crystal; space group; method; heat of formation [eV/atom]
Li2HgSiTe4; I-42m, no. 121; WC; -0.41
MgY2B6; P6/mmm, no. 191; PET-MAD-S 1.6 (machine-learned potential); -0.50
LiAg4H5; I4/m; DFT-r2SCAN; 0.15
YHf2; R-3m, no. 166; DFT-PBEsol; 0.12
ordered Cs0.5Rb0.5S; Imm2, no. 44; DFT-r2SCAN; -1.11
SrPb3O4; I4mm; MACE-MPA-0 (machine-learned potential); -1.58
Zn3PbTe4; P-43m, no. 215; TPSS; -0.26
RbMgAsBrCl5; P1, no. 1; DFT-PBEsol; -1.41